Calculations on an O atom (of a hydroxyl; neighbours Zn at 1.94 Å (which has 4 O), In at 2.09 Å (5 O); H at 0.972 Å; 0.97 Å from the defect) at interstitial H (charge +1; as a hydroxyl; nearest metals In at 2.6 Å, Ga at 2.7 Å, Zn at 2.7 Å, Zn at 2.8 Å and Ga at 3.0 Å) in amorphous InGaZnO₄ with r2SCAN (remark: not checked against measurements; a learned potential made the glass; without the cell's charged background, about 0.2 eV higher per unit of positive charge; with the core hole its sign may differ) yield an O 1s binding energy shift in the initial-state approximation, relative to the O mean in the pristine film of 0.32 eV and an initial-state O 1s core-level binding energy shift relative to the same atom in the defect-free structure of 0.51 eV.